Calculated properties

Q: What does DFT (r2SCAN) give for a 180° wall with an (100) wall plane in the polar o-phase (Pca2_1) of HfO$_{2}$ (tetragonal mode not reversed, polar layers unshifted, strain ⊥ P: +1.5% along a, 0% along b) (remark: not checked against measurements)?
A: The wall energy is 241.4 mJ/m², the areal energy barrier for the whole domain wall to move by one step, oxygen not leaving its cation tetrahedron is 121.9 mJ/m² and the polarization jump across the domain wall, O kept within its cation tetrahedron is 97.2 μC/cm².

Q: What does DFT (PBEsol) give for a 180° wall with an (010) wall plane in the polar o-phase (Pca2_1) of ZrO$_{2}$ (tetragonal mode not reversed, polar layers unshifted, strain ⊥ P: +3% along a, 0% along b) (remark: not checked against measurements)?
A: The wall energy is 265.5 mJ/m², the areal energy barrier for the whole domain wall to move by one step, oxygen not leaving its cation tetrahedron is 35.9 mJ/m² and the polarization jump across the domain wall, O kept within its cation tetrahedron is 95.3 μC/cm².

Q: What does HSE06 on r2SCAN+rVV10 geometries give for the 180° domain wall on (31-40) in wurtzite ZnO (an IDB* with a kink every 3½ cells, whose step moves those kinks, at +4% biaxial strain across the polar axis) (remark: not checked against measurements)?
A: The wall energy is 124.7 mJ/m² and the domain-wall migration barrier per unit area is 35.4 mJ/m².

Q: What does r2SCAN+rVV10 give for the 180° DW on (11$\bar{2}$0) in wurtzite-type GaN (armchair boundary between domains of opposite polarity) (remark: not checked against measurements)?
A: The wall energy is 398.5 mJ/m², the domain-wall migration barrier per unit area is 317.5 mJ/m², the field for barrierless sideways motion of the domain wall as a whole at T = 0 K is 27 MV/cm and the polarisation difference between the two domains separated by the wall is 268.4 μC/cm².

Q: What does HSE06 on r2SCAN+rVV10 geometries give for the 180° DW on (31$\bar{4}$0) in wurtzite-type BeO (kinked IDB*, kink spacing 3½ cells, migrating by kink motion, +4% biaxial strain perpendicular to the polar axis) (remark: not checked against measurements)?
A: The wall energy is 191 mJ/m² and the domain-wall migration barrier per unit area is 119.8 mJ/m².

Q: What does r2SCAN+rVV10 give for the 180° domain wall on (010) in polar orthorhombic (Pca21) Hf0.5Zr0.5O2 (with the tetragonal pattern reversed and the polar layers shifted by half a cell, cations ordered in planes that alternate along c, at +1% biaxial strain across the polar axis) (remark: not checked against measurements; the cell's two walls differ)?
A: The wall energy is 337.5 mJ/m², the areal energy barrier for the whole domain wall to move by one step, oxygen not leaving its cation tetrahedron is 254.4 mJ/m² and the intrinsic coercive field for rigid wall motion at 0 K, with O atoms staying within their cation tetrahedra is 47 MV/cm.

Q: What does LDA on r2SCAN+rVV10 geometries give for the 180° domain wall on (100) in polar orthorhombic (Pca21) Hf0.75Zr0.25O2 (with the tetragonal pattern kept and the polar layers in register, cations ordered with one Zr in each 12-atom cell) (remark: not checked against measurements; the cell's two walls differ)?
A: The wall energy is 253.9 mJ/m² and the areal energy barrier for the whole domain wall to move by one step, oxygen not leaving its cation tetrahedron is 108.0 mJ/m².

Q: What does PBEsol on r2SCAN+rVV10 geometries give for the 180° DW on (10$\bar{1}$0) in wurtzite-type Al$_{0.926}$Mg$_{0.037}$Ti$_{0.037}$N (IDB*-type inversion domain wall (zigzag), one random occupation of a 216-site cell) (remark: not checked against measurements)?
A: The wall energy is 228 mJ/m² and the mean barrier for sideways motion of the flat domain wall by one step is 442 mJ/m².

Task: estimate the HSE06 on r2SCAN+rVV10 geometries result for the 180° domain wall on (100) in polar orthorhombic (Pca21) Zr0.75Hf0.25O2 (with the tetragonal pattern kept and the polar layers in register, cations ordered with one Hf in each 12-atom cell) (remark: not checked against measurements; the cell's two walls differ).
Answer: wall energy 181.1 mJ/m² and areal energy barrier for the whole domain wall to move by one step, oxygen not leaving its cation tetrahedron 99.5 mJ/m²

Task: estimate the DFT (r2SCAN) result for the 180° DW on (21$\bar{3}$0) in wurtzite-type ZnS (kinked IDB*, kink spacing 2½ cells, migrating by kink motion, -2% biaxial strain perpendicular to the polar axis) (remark: not checked against measurements).
Answer: wall energy 208 mJ/m², domain-wall migration barrier per unit area 100.1 mJ/m² and polarisation difference between the two domains separated by the wall 134.4 μC/cm²

Q: What does HSE06 on r2SCAN+rVV10 geometries give for the 180° domain wall on (11-20) in wurtzite Zn0.833Ca0.167O (the armchair inversion boundary, one random arrangement of 240 sites) (remark: not checked against measurements)?
A: The wall energy is 145 mJ/m² and the mean barrier for sideways motion of the flat domain wall by one step is 110 mJ/m².

Task: estimate the r2SCAN+rVV10 result for the 180° DW on (11$\bar{2}$0) in wurtzite-type Al$_{0.833}$Gd$_{0.167}$N ({11-20} inversion domain boundary, 240 sites, one random draw of the alloy disorder) (remark: not checked against measurements).
Answer: wall energy 253 mJ/m²

Task: estimate the r2SCAN on r2SCAN+rVV10 geometries result for the 180° domain wall on (11-20) in R3c LiNb0.250Ta0.750O3 (the Y wall, one random arrangement of 220 sites) (remark: not checked against measurements).
Answer: wall energy 103 mJ/m² and mean barrier for sideways motion of the flat domain wall by one step 26 mJ/m²